First-principles data

At the one-shot HSE06 on r2SCAN+rVV10 orbitals and geometries level, a freestanding Hf₀.₅Zr₀.₅O₂ membrane with (100) faces and 4 cation layers, derived from the polar oIII polymorph (Pca2_1) ([001] polar axis, layer-by-layer Hf/Zr ordering, in-plane lattice vectors relaxed, as-cut reference areas, adsorbate-free, faces assigned by as-cut polarity) (remark: not checked against measurements; the film left that phase as it relaxed, and what it became depends on the search; the k-mesh can miss a band edge) shows an EA (positive polar face) of 3.02 eV and an EA (negative polar face) of 3.02 eV.